Calculated properties

Rh-on-Rh(100) thermal ALD with the Rh(C2H4)2(acac) half-cycle followed by the HCOOH half-cycle, doses: 10 Pa for 2 s then 100 Pa for 10 s, with 5 s purges, acac: acetylacetonate
functional: a mean-field microkinetic model on RPBE//rev-vdW-DF2 (worse than guessing on published processes)
remark: this model missed its lab check; the model has no sink for the precursor's carbon, so any that stays limits growth; no growth of Rh; that may be false, as this functional puts deposition too far uphill
net growth per cycle (GPC) of Rh at 100 °C: 0.00 atoms/nm²
net growth per cycle (GPC) of Rh at 200 °C: 0.00 atoms/nm²
net growth per cycle (GPC) of Rh at 300 °C: 0.00 atoms/nm²
net growth per cycle (GPC) of Rh at 400 °C: 0.013 atoms/nm²